{"formula": "tantalum disilicide", "sg": "#70", "case": "applied [100]–[001] shear of +2.25%", "xc": "r2SCAN meta-GGA", "avg. NN distance rNN [angstrom]": 2.528, "d_min(Ta–first shell) [angstrom]": 2.591, "maximum first-shell Ta–neighbour separation r_max [angstrom]": 3.288}
{"formula": "SrLaAgCu", "sg": "F-43m", "case": "on the lattice of CaLaAgCu", "xc": "r2SCAN meta-GGA", "avg. NN distance rNN [angstrom]": 3.182, "average Sr-site bond length (8 nearest neighbors) [angstrom]": 3.182}
{"formula": "Cs2Rb2NaAg3S4", "sg": "Fmm2", "case": "on the lattice of Cs2Rb2K3NaS4", "xc": "r2SCAN meta-GGA", "avg. NN distance rNN [angstrom]": 2.995, "average first-shell bond length around the Ag site [angstrom]": 3.080}
{"formula": "AlB2GaN4", "sg": "#160", "case": "under biaxial strain of +1% in the (0001) plane, other dimensions fixed", "xc": "r2SCAN meta-GGA", "avg. NN distance rNN [angstrom]": 1.669, "d_min(Ga–first shell) [angstrom]": 1.870, "maximum first-shell Ga–neighbour separation r_max [angstrom]": 1.938}
{"formula": "C2N3Ru2W3", "sg": "#187", "case": "keeping the Nb2W3C2N3 lattice", "xc": "r2SCAN meta-GGA", "avg. NN distance rNN [angstrom]": 2.181, "average Ru-site bond length (6 nearest neighbors) [angstrom]": 2.235}
{"formula": "Au3In", "sg": "#221", "case": "keeping the Pd3In lattice", "xc": "r2SCAN meta-GGA", "avg. NN distance rNN [angstrom]": 2.832, "average Au-site bond length (12 nearest neighbors) [angstrom]": 2.832}
{"formula": "wurtzite-derived N3PZn2", "case": "+2% axial strain along [100] at fixed cross-section", "xc": "r2SCAN meta-GGA", "avg. NN distance rNN [angstrom]": 1.766, "d_min(P–first shell) [angstrom]": 1.621, "maximum first-shell P–neighbour separation r_max [angstrom]": 1.726}
{"formula": "barium sulphite", "sg": "#11", "case": "keeping the BaSeO3 lattice", "xc": "r2SCAN meta-GGA", "avg. NN distance rNN [angstrom]": 1.796, "average S-site bond length (3 nearest neighbors) [angstrom]": 1.540}
{"formula": "3R-niobium(IV) sulfide", "sg": "#160", "case": "applied [11-20]–[1-100] shear of +0.75%", "xc": "r2SCAN+D3(BJ)", "avg. NN distance rNN [angstrom]": 2.469, "d_min(Nb–first shell) [angstrom]": 2.468, "maximum first-shell Nb–neighbour separation r_max [angstrom]": 2.477}
{"formula": "BaLu4O8Pb", "sg": "#38", "case": "under biaxial strain of +3% in the (001) plane, other dimensions fixed", "xc": "r2SCAN meta-GGA", "avg. NN distance rNN [angstrom]": 2.282, "d_min(Pb–first shell) [angstrom]": 2.383, "maximum first-shell Pb–neighbour separation r_max [angstrom]": 2.383}
{"formula": "RuTa3", "sg": "#223", "case": "keeping the Mo3Ru lattice", "xc": "r2SCAN meta-GGA", "avg. NN distance rNN [angstrom]": 2.551, "average Ta-site bond length (14 nearest neighbors) [angstrom]": 2.880}
{"formula": "In2Ga2S5Se", "sg": "C2", "case": "-4.5% uniaxial strain along [100], other dimensions held", "xc": "HSE06 hybrid DFT", "avg. NN distance rNN [angstrom]": 2.436, "d_min(In–first shell) [angstrom]": 2.476, "maximum first-shell In–neighbour separation r_max [angstrom]": 2.779}
{"formula": "BiSe3Si", "sg": "#162", "case": "keeping the SiBiTe3 lattice", "xc": "HSE06+D3", "avg. NN distance rNN [angstrom]": 2.461, "average first-shell bond length around the Se site [angstrom]": 2.324}
{"formula": "delafossite CoO2Pd", "sg": "#166", "case": "applied [11-20]–[1-100] shear of +2.4%", "xc": "r2SCAN meta-GGA", "avg. NN distance rNN [angstrom]": 1.914, "d_min(O–first shell) [angstrom]": 1.886, "maximum first-shell O–neighbour separation r_max [angstrom]": 1.999}
{"formula": "bismuth selenide iodide", "sg": "#12", "case": "keeping the BiSI lattice", "xc": "r2SCAN+D3(BJ)", "avg. NN distance rNN [angstrom]": 2.904, "average Se-site bond length (3 nearest neighbors) [angstrom]": 2.791}
{"formula": "H2K2Se", "sg": "#15", "case": "keeping the K2H2Te lattice", "xc": "HSE06 hybrid DFT", "avg. NN distance rNN [angstrom]": 2.339, "average Se-site bond length (10 nearest neighbors) [angstrom]": 3.578}